DFT results

L10 FeNi (P4/mmm), (101) surface by r²SCAN => adsorption energy of the undissociated CO2 molecule with the r²SCAN meta-GGA -0.31 eV
manganese cobalt germanide (MnCo5Ge3) (P6_3/mcm, hexagonal), (10-10) facet by r²SCAN => adsorption energy of the undissociated CO2 molecule with the r²SCAN meta-GGA -0.12 eV
zirconium vanadium nitride (ZrVN) (P4/nmm, tetragonal), (001) facet by r²SCAN => adsorption energy of the undissociated CO2 molecule with the r²SCAN meta-GGA -0.88 eV
tin selenide (Sn3Se) (Pmm2, orthorhombic), (010) facet by r²SCAN => adsorption energy of the undissociated CO2 molecule with the r²SCAN meta-GGA -0.07 eV
alpha-tungsten disilicide, (101) facet by r²SCAN => adsorption energy of the undissociated CO2 molecule with the r²SCAN meta-GGA -0.54 eV